Calculated properties

Crystal  Space group  System  Functional  Remark  Result
exchange reaction ZrH₃Cl(g) + SiH₄(g) → ZrH₄(g) + SiH₃Cl(g)  -  -  PW6B95-D3(BJ)//ωB97X-D3(BJ)  not checked against measurements  ΔrH(298 K) 139.4 kJ mol⁻¹
amorphous 3:1:1 indium-gallium-zinc oxide  -  In atom (with a share of the trapped electrons; neighbours O at 2.15, 2.18, 2.23, 2.53 and 2.65 Å; nearest metal Zn at 3.13 Å; 1.75 Å from the defect) at an O vacancy (charge 0; the missing O was bonded to 2 In and 2 Zn; nearest metals In at 1.6 Å, In at 1.8 Å, Zn at 2.3 Å, Zn at 2.5 Å and Zn at 3.2 Å)  r²SCAN  a learned potential made the glass; includes a lasting rearrangement of the glass  change in s-orbital occupation in the atomic sphere relative to the same atom in the defect-free structure 0.10
cristobalite-like GeSe₂  I4̄2d  Se-site F  DD-RSH-CAM  a charge may not be stable; this method missed its lab check  lowest stable charge state -3 e
monoclinic ZrO₂  P2₁/c  Zr-site Nb, total magnetization (μB): 1 for q = 0, 2 for q = -1  HISS  such barriers missed their lab check, and real ones can be far lower  Marcus barrier height for electron trapping at the defect with charge 0 0.01 eV
α-cristobalite SiO2(101) with 4.9 single silanols per nm²  -  band of the bend of OH bonded to Si (mixed with the Si-O stretch of OH bonded to Si; 2 modes per cell) at the reacting site before the step O-SiMe3* + GaMe3 → O-GaMe2* + SiMe4 (earlier: SiMe3(NMe2) binds at O-H and loses NMe2 as HNMe2), 1.6 nm² cell  rev-vdW-DF2  not checked against measurements  integrated IR absorption intensity per cell, polarised along the surface normal 210 km/mol
gaseous TeH(NHMe)  -  name: hydrido(methylamido)tellurium  binary-encounter-Bethe (BEB) theory on G0W0 levels//ωB97X-D3(BJ)  not checked against measurements  k_ion (Maxwellian electrons, kBT = 2 eV) 7.5e-16 m³/s; k_ion (Maxwellian electrons, kBT = 3 eV) 4.6e-15 m³/s; k_ion (Maxwellian electrons, kBT = 5 eV) 2.3e-14 m³/s; k_ion (Maxwellian electrons, kBT = 10 eV) 9.9e-14 m³/s
hydroxylated monoclinic HfO₂(1̄11) surface (2.3 terminal OH/nm², 2.3 bridging OH/nm²)  -  N atom (bonded to 2 C and Si, and to Hf of the surface) of intact adsorbed SiH3(NEt2), surface coverage 0.76 nm⁻²  r²SCAN ΔSCF on r²SCAN+rVV10 geometries  not checked against measurements  core-level N 1s binding-energy shift (relative to N bonded to 2 C and Si in gaseous SiH3(NEt2)) -0.95 eV; initial-state part of the N 1s shift (relative to N bonded to 2 C and Si in gaseous SiH3(NEt2)) 0.56 eV; final-state (screening) part of the N 1s shift (relative to N bonded to 2 C and Si in gaseous SiH3(NEt2)) -1.51 eV
Sn/Pt(111) (single adatom, B step, triangular microfacet)  -  -  transition-state theory on RPBE with PBEsol's prefactor  the same calculation in r2SCAN+rVV10 missed its lab check on barriers; the program warned about an electronic state  single-path hop rate of a step-attached adatom along the step foot at 25 °C 1.1e+07 s⁻¹; single-path hop rate of a step-attached adatom along the step foot at 100 °C 1.2e+08 s⁻¹; single-path hop rate of a step-attached adatom along the step foot at 250 °C 1.8e+09 s⁻¹; single-path hop rate of a step-attached adatom along the step foot at 400 °C 7.9e+09 s⁻¹
the reaction MoF5* → MoF4* + F* on Si-terminated Mo3Si(110) precovered with 3.0 N(CH3)2 per nm²  -  1.35 nm² cell  rev-vdW-DF2  this method missed its lab check on clean surfaces' barriers; the layer rearranges into a higher form than its reference, and a lower one may exist  forward activation barrier from the adsorbed reactant 0.25 eV; transition-state level on the energy profile, with the gas-phase reactant as zero -2.28 eV; TS energy shift, covered minus clean surface, gas-referenced 0.41 eV
TS geometry for migration of atomic carbon into the Ti₅Si₃(0001) surface terminated by both Si and Ti  -  2.1 × 10¹⁴ C atoms/cm², between the preferred subsurface site in the top 2.15 Å and the preferred site 2.15–4.3 Å deep  rev-vdW-DF2  -  ν⊥(C) (lower of two modes perpendicular to the path, fixed host) 466 cm^-1; larger of the two carbon normal-mode frequencies transverse to the reaction path with the host immobilized 771 cm^-1
wurtzite BeO  -  Ca in an interstitial position, in the most stable geometry along its diffusion pathway  HSE  depends on the cell's size; not checked against measurements  ΔV_rel (q = +2, EF = EV) 23.4 Å³; trace of the relaxation volume tensor for q = +2, EF at the CBM 39.4 Å³
F-modified MgO(100) (O → 2 F, 2.8 per nm²), initially bare  -  recoil ejection of Mg from the surface, outermost Mg atom with 4 Mg-F bonds to the surface, recoil along the outward surface normal, 1.41 nm² cell, 0 K  r²SCAN molecular dynamics  not checked against measurements  estimated outward kinetic energy of the ejected Mg atom after a recoil of 16.22 eV 0.50 eV; estimated outward kinetic energy of the ejected Mg atom after a recoil of 19.98 eV 4.75 eV
amorphous 1:2:1 indium-gallium-zinc oxide  -  O atom (bonded to 3 In and 1 Zn; 3.93 Å from the defect) at an O vacancy with one H 2.3 Å away (charge -1; as H on metal; the missing O was bonded to 1 In, 2 Ga and 1 Zn; the metals nearest to the vacant site are Ga at 1.6 Å, In at 1.7 Å, Ga at 2.5 Å, Zn at 2.6 Å and In at 3.7 Å)  r²SCAN  such values missed their lab check; a learned potential made the glass; metals trap two of the electrons, and in HSE06 such forms are almost never as stable as charge +1  C_Q (e²qQ/h) of ¹⁷O -2.22 MHz; EFG asymmetry parameter η 0.62
Rh in place of one Ir atom 0.8 Å below the Si-terminated IrSi(011) surface  -  axes b < a < c  RPBE on rescaled rev-vdW-DF2 geometries  the same calculation in rev-vdW-DF2 missed its lab check on pure metals  substitution energy of Rh for Ir relative to bulk Rh and bulk Ir -0.34 eV; E_seg (vs. equivalent site 3.5 Å deep, negative when this site is preferred) -0.01 eV
iridium (111) surface, bare before adsorption, with 3.9 × 10¹⁴ O atoms/cm² adsorbed  -  reaction 1/2 O2(g) → O(surface), 0.76 nm² surface cell  RPBE//r²SCAN+rVV10  r2SCAN+rVV10 missed its lab check  integral reaction energy at this coverage, averaged from zero coverage -1.39 eV; mean ΔE_rxn from 1.3 nm⁻² up to this coverage -1.36 eV
amorphous Al2O3 on amorphous InGa3Zn2O8  -  O atom (bonded to 1 Ga at 1.84 Å and 2 Zn at 1.89 to 1.92 Å; 2.7 Å from the defect's centre; 1.4 Å into the amorphous InGa3Zn2O8 from the interface) at a Ga vacancy with added H (charge -2; 1.6 Å into the amorphous InGa3Zn2O8 from the interface) in a stack  PBEsol ΔSCF on HSE06 geometries  atoms' shifts narrowly missed their lab check; one small model of the interface; includes a wider rearrangement of the stack; atoms move off their sites  defect-induced shift in the O 1s binding energy of the same atom -0.90 eV; ΔEB^initial(O 1s) vs. the same atom without the defect -0.86 eV; final-state relaxation contribution to the O 1s BE shift vs. the same atom with no defect -0.04 eV
V₂AlC  P6₃/mmc  Mn in an interstitial position  RPBE on r²SCAN geometries  not checked against measurements  solution energy of Mn relative to bulk Mn 3.21 eV
bare GaAs (001) slab with a c(4×4)β surface reconstruction  -  neutral N atom on As's site, 1.28 nm² surface cell  HSE06-D3(BJ)//r²SCAN+rVV10  r2SCAN+rVV10 missed its lab check  energy of the substituent in the top layer relative to layer 8 (negative if favourable) 0.89 eV; segregation energy from the eighth atomic layer to the second atomic layer (a fourfold site next to two anions) (negative if favourable) 0.41 eV; segregation energy from the eighth atomic layer to the second atomic layer (a threefold site next to one anion) (negative if favourable) -0.22 eV; segregation energy E(L4) − E(L8) -0.72 eV; E_seg, L8 → L6 (negative if favorable) 0.03 eV
near-interfacial As-centered dangling bond in Al₂O₃-on-In₀.₅Ga₀.₅As(110) (back-bond atoms: 2 Ga, 1 In)  -  1.0 Å into the In0.5Ga0.5As from interface 1, the upper (110) face of In0.5Ga0.5As against Al2O3, total charge 0, reaction: As• + H2O → As-OH + H  HSE  one path at one site in one model; the released atom ends up bonded, not free; an end point may not be fully relaxed; more than one step, with one saddle converged; the path dips below its start; not checked against measurements  ΔE‡ (forward) 1.57 eV
the 180° domain wall on (110) in polar orthorhombic (Pca21) Hf0.5Zr0.5O2  -  with the tetragonal pattern kept and the polar layers in register, cations ordered in planes that alternate along c  r²SCAN+rVV10  -  average zirconium bond length within a domain 2.160 angstrom; average hafnium bond length at the domain wall 2.180 angstrom; mean Hf bond length at the transition state for domain-wall motion 2.180 angstrom; mean Zr bond length at the transition state for domain-wall motion 2.170 angstrom
gas-phase dissociative ionization of NbCl₅(py) forming atomic Cl⁺ and the neutral pyridine adduct NbCl₄(py) plus 2 e⁻  -  py: pyridine  B2GP-PLYP-D3(BJ)//ωB97X-D3(BJ)  not checked against measurements  minimum energy thermochemically required for the reaction at 0 K 15.98 eV
amorphous indium zinc oxide with an atomic In:Zn ratio of 5:1  -  O atom (bonded to 2 In and 1 Zn at 1.96 to 2.16 Å), pristine, quenched model 4  r²SCAN with semicore states  such values missed their lab check; a learned potential made the glass  C_Q (e²qQ/h) of ¹⁷O -3.95 MHz
β-Si₃N₄ (101̄0) surface without adsorbates  -  surface Si atom (bonded to 3 N, and to Cl of the adsorbate; 0.5 Å above the adsorbate-free surface's top heavy atom; one of 2 alike) beside reacted AlCl3 (split into AlCl (on N) and 2 × Cl (on Si)), surface coverage 0.76 nm⁻²  r²SCAN ΔSCF on r²SCAN+rVV10 geometries  its lab check passed, but had no case like this; other products may be lower  Si 2p3/2 BE (vs. E_vac of the adsorbate-free surface, one-point calibration to experiment) 108.21 eV; ΔEB(Si 2p3/2) relative to the substrate line 0.82 eV; Si 2p3/2 initial-state shift vs. the substrate line 0.71 eV; relaxation contribution to the Si 2p3/2 chemical shift with respect to the substrate peak 0.11 eV
amorphous 3:1:2 indium-gallium-zinc oxide  -  O atom (bonded to 2 In and 1 Ga; 3.22 Å from the defect) at an O vacancy holding two H (charge +2; as one H on metal and a hydroxyl; the missing O was bonded to 1 In and 2 Zn; nearest metals Zn at 1.9 Å, Zn at 2.0 Å, In at 2.1 Å, In at 3.3 Å and Ga at 3.4 Å)  LAK on r²SCAN geometries  such values missed their lab check; a learned potential made the glass  C_Q (e²qQ/h) of ¹⁷O 4.39 MHz